DFT results

At the r2SCAN, for the best-conducting or the mean polarisation level, ZrBi3N (P2/m) (wavelength: 633, thickness: 10) (remark: above a zero of ε1 at 6.68 eV that is too damped to count) shows an energy ħω_pl of the lowest plasma resonance (highest-conductivity or mean polarisation) of 14.34 eV.

At the DFT (PBEsol) level, LiZrSe$_{2}$ (I4$_{1}$/amd) (wavelength: 555, thickness: 200) shows a color coordinate a* of 0.00, a b* value of -6, a CIELAB chroma of 6, an integrated solar absorptance A$_{sol}$ of an optically flat surface of 59 %, a daylight transmittance at a film thickness of 200 nm of 1 % and a hyperbolic bandwidth of 0.72 eV.

According to DFT (r2SCAN), Eu$_{2}$Cu$_{9}$In$_{8}$ (R$\bar{3}$m) has a largest atom-resolved magnetic moment of 6.83 μ_B, a J$_{s}$ of 0.00 T, an unsigned degree of spin polarisation at E$_{F}$ of 0.00 % and a min(E$_{non}$-FM) − E$_{FM}$ of -9 meV per magnetic atom.

At the DFT (r2SCAN) level, KTaMoO$_{6}$ (P3) shows a volume per atom of 15.6 A^3/atom.